DFT results

PBEsol run on Ni3Ag6Sn2Bi (space group P3m1, trigonal) finished: volume = 17.0 Å³ per atom
PET-OMat-S (machine-learned potential) run on PdAg2Sn4 (space group C2/m) finished: volume = 23.2 Å³ per atom
LDA run on K2SI3Br3 (space group Fmm2, orthorhombic) finished: volume = 30.3 Å³ per atom
PET-OMAD-S (machine-learned potential) run on Sr2HgSn (space group Fm-3m) finished: volume = 31.2 Å³ per atom